DFT-r2SCAN run on Mg2Pd21P6 (Fm-3m, No. 225) finished: mean Bader charge on magnesium atoms = 1.62 e, mean Bader charge on palladium atoms = -0.17 e, mean Bader charge on phosphorus atoms = 0.04 e
DFT-r2SCAN run on Ba2In3Ga4Sn (P-4m2, No. 115) finished: mean Bader charge on barium atoms = 1.26 e, mean Bader charge on indium atoms = -0.21 e, mean Bader charge on gallium atoms = -0.39 e, mean Bader charge on tin atoms = -0.33 e